Q: What does DFT-r2SCAN give for SbGa3Se4Te2 (space group Cm) (uniaxial strain ε = +0.8% along [100]) (remark: doubtful)?
A: The hole mass (harmonic mean over directions) is 0.823 m_e.

Q: What does TASK give for LaScOS2 (space group P4/nmm)?
A: The hole mass (harmonic mean over directions) is 0.963 m_e.

Task: estimate the r2SCAN+D3(BJ)-ATM result for BaSbS2F (space group P21/c).
Answer: hole mass (harmonic mean over directions) 2.473 m_e

Q: What does HLE17 give for C2H6Cl5TaTe (space group Cmc21)?
A: The hole mass (harmonic mean over directions) is 2.350 m_e.